First-principles data

Task: estimate the r2SCAN+rVV10 result for a surface N atom (bonded to H and 3 Ta, and to Hf of the adsorbate; 0.1 Å above the adsorbate-free surface's top heavy atom; one of 2 alike) beside the adsorbed product of the step N-H* + Hf(NMe2)4 → N-Hf(NMe2)3* + HNMe2 on θ-TaN(0001), with a full layer of NH in the places of the next N (coverage 1.12 per nm²) (remark: an idealized termination; the program warned about the relaxation's electronic state; the product may have lower forms).
Answer: bond length d(N-H) 1.02 angstrom, minimum bond distance r_min(N–Ta) 2.12 angstrom, longest N–Ta bond 2.17 angstrom and length of the N-Hf bond to the adsorbed species 2.46 angstrom

Q: What does r²SCAN give for Be_In in indium phosphide (InP) (charge -1, Td symmetry)?
A: The average Be–P bond length (4 bonds of the defect Be, 64-site supercell, single k-point) is 2.274 angstrom and the total spin magnetic moment is 0 μB.